Within PET-MAD-S 1.6 (machine-learned potential), CuInSTe [Cc] is found to have a modulus of rigidity (Hill average) of 22.52 GPa, a Hill-averaged Young's modulus of 59.69 GPa, a Hill-averaged Poisson ratio of 0.326, a longitudinal sound speed in the polycrystalline material of 3.965 km s⁻¹, a transverse sound velocity vt of the polycrystalline aggregate of 2.016 km s⁻¹ and a θD from elastic constants of 229.0 K. ordered CaPtSi0.5Ge2.5 [Amm2] was studied in MACE-MPA-0 (machine-learned potential), where its modulus of rigidity (Hill average) equals 22.88 GPa, its Hill-averaged Young's modulus equals 62.50 GPa, its ω_max(Γ) of the simulation cell equals 309.6 cm-1, its Hill-averaged Poisson ratio equals 0.366, its longitudinal sound speed in the polycrystalline material equals 3.886 km s⁻¹ and its transverse sound velocity vt of the polycrystalline aggregate equals 1.789 km s⁻¹. Zr4Co3NiBi4 [P-43m] was studied in MACE-MPA-0 (machine-learned potential), where its modulus of rigidity (Hill average) equals 66.40 GPa, its Hill-averaged Young's modulus equals 172.3 GPa, its ω_max(Γ) of the simulation cell equals 244.4 cm-1, its ZrNiBi–ZrCoBi mixing energy (F-43m endmembers as reference) equals -2.738 meV per atom, its Hill-averaged Poisson ratio equals 0.297 and its longitudinal sound speed in the polycrystalline material equals 4.825 km s⁻¹. BiSb3Ge2O10 [P1] was studied in MACE-MPA-0+D3(BJ) (machine-learned potential), where its modulus of rigidity (Hill average) equals 27.75 GPa, its Hill-averaged Young's modulus equals 70.70 GPa, its ω_max(Γ) of the simulation cell equals 790.7 cm-1, its Bi2GeO5–Sb2GeO5 mixing energy (Cmc21 endmembers as reference) equals -0.806 meV per atom, its Hill-averaged Poisson ratio equals 0.274 and its longitudinal sound speed in the polycrystalline material equals 3.806 km s⁻¹.